Simulation summary

According to DFT-r2SCAN, Y3CuSnS7 in P63, no. 173 (remark: signs depend on the cell's orientation) has an ions' part of the Pockels coefficient (r33) of -0.70 pm/V, an ions' part of the Pockels coefficient (r51) of 0.93 pm/V, an ions' part of the Pockels coefficient (r13) of 0.53 pm/V and an ions' part of the Pockels coefficient (r41) of 0.06 pm/V.